Computed values

[DFT-HSE06] (010) monoclinic Ag2CdSiS3Se surface (space group Cm), t_film = 7.8 Å: ionisation energy = 6.61 eV
[HISS] (11-20) hexagonal SrHOBr surface (space group P63mc), t_film = 10.4 Å: ionisation energy = 7.43 eV
[DFT-r2SCAN] (11-20) trigonal ordered LiBa0.5Sr0.5Bi surface (space group P-3m1), t_film = 9.9 Å: ionisation energy = 3.42 eV
[DFT-r2SCAN] (100) orthorhombic Ca2MgAsSb surface (space group Cmc21), t_film = 8.8 Å: ionisation energy = 3.86 eV
[DFT-HSE06] Pb3Sn2Se5, thin film exposing the (010) face, t_film ≈ 9 Å, surface ∥ parent {100}_cubic: ionisation energy = 4.41 eV
[DFT (LDA)] Ag2GeSiS4 (space group Pmn21), (010) surface, 12.8 Å film: ionisation energy = 5.69 eV
[DFT-r2SCAN] (001) triclinic CuCo2As2O8 surface (space group P-1), t_film = 12.4 Å: ionisation energy = 6.51 eV
[DFT-PBEsol] (001) monoclinic KHfO3 surface (space group C2/c), t_film = 8.3 Å: ionisation energy = 5.25 eV
[DFT-PBEsol] (110) monoclinic barium metaniobate surface (space group C2/m), t_film = 10.8 Å: ionisation energy = 6.69 eV
[DFT-r2SCAN] RbNa2NiO2 (space group I4/mmm), (100) surface, 6.9 Å film: ionisation energy = 2.05 eV
[DFT-r2SCAN] (001) tetragonal MgCuP surface (space group P4/nmm), t_film = 6.1 Å: ionisation energy = 3.07 eV
[HSEsol] InSbSe3, 2D slab (remark: doubtful): ionisation energy = 5.56 eV
[DFT-r2SCAN] Ga3Al2PSb4 (space group R3m), (11-20) surface, 4.2 Å film: ionisation energy = 5.35 eV
[r²SCAN+D3(BJ)-ATM] (010) monoclinic ScBi2S4Cl surface (space group C2/m), t_film = 5.9 Å: ionisation energy = 5.67 eV
[WC] (101) scheelite calcium wolframate surface, t_film = 14.2 Å: ionisation energy = 6.07 eV
[DFT-r2SCAN] LuSeO3F (space group P21/m), (010) surface, 3.4 Å film: ionisation energy = 6.70 eV
[DFT (LDA)] (001) tetragonal Zr2TiO6 surface (space group P42/mnm), t_film = 14.1 Å: ionisation energy = 4.84 eV
[DFT-HSE06] (110) monoclinic Sc4GeTe4 surface (space group C2/m), t_film = 15.1 Å: ionisation energy = 4.70 eV
[optB88-vdW] (001) orthorhombic Cs2PdH2 surface (space group Pnnm), t_film = 8.1 Å: ionisation energy = 3.12 eV
[DFT-HSE06] (11-20) rhombohedral ZnGa4As4S surface (space group R3m), t_film = 6.0 Å: ionisation energy = 5.56 eV
[DFT-HSE06] (100) η-uranic oxide surface, t_film = 7.8 Å: ionisation energy = 8.08 eV
[r²SCAN+D3(BJ)] (11-20) trigonal ZrPd2O6 surface (space group P-31m), t_film = 7.6 Å: ionisation energy = 6.76 eV
[SCAN+rVV10] (110) rock salt radium oxide surface, t_film = 10.0 Å: ionisation energy = 2.52 eV
[DFT-HSE06] RbFeMo2O8 (space group P-3), (10-10) surface, 4.9 Å film (remark: not the ground state): ionisation energy = 8.78 eV
[MS-PBEl] (010) monoclinic ordered Ga0.5Al1.5NP surface (space group Cm), t_film = 8.6 Å: ionisation energy = 5.03 eV
[DFT-PBEsol] (100) orthorhombic La2GeS5 surface (space group Pbam), t_film = 3.9 Å: ionisation energy = 5.94 eV
[DFT-PBEsol] ordered W0.2Mo0.8S0.8Se1.2, 2D slab (remark: doubtful): ionisation energy = 5.66 eV
[DFT-PBEsol] (110) orthorhombic K3NbO2S2 surface (space group Fmm2), t_film = 6.9 Å: ionisation energy = 5.25 eV
[DFT-HSE06] (11-20) rhombohedral YGaSe2 surface (space group R-3m), t_film = 6.0 Å: ionisation energy = 4.36 eV
[DFT-r2SCAN] (001) orthorhombic CsHg2GaSe4 surface (space group I222), t_film = 13.7 Å: ionisation energy = 5.75 eV
[DFT-r2SCAN] CoSb2O3Br2, O-site S (S_O) (site 2 of 2) in a sheet, 1 out of 12 (remark: not the ground state; doubtful): ionisation energy = 5.97 eV
[DFT-HSE06] PbTiO3 (space group C2/m), (010) surface, 7.6 Å film: ionisation energy = 5.81 eV; vs expt.: PbTiO3 (P4mm): ionisation energy 6.9 eV (valence band maximum relative to vacuum)